planar-constrained hexagonal h-BeO with 4.17% of the cations replaced by Zn, cell and ions relaxed to zero stress, single Be46Zn2O48 SQS cell / r²SCAN+rVV10 / effective coordination number (ECN) of Be: 3.0 / average bond distance of Be to its bonded neighbors: 1.555 Å / effective coordination number (ECN) of Zn: 3.0 / average bond distance of Zn to its bonded neighbors: 1.822 Å / effective coordination number (ECN) of O: 2.9 / average bond distance of O to its bonded neighbors: 1.557 Å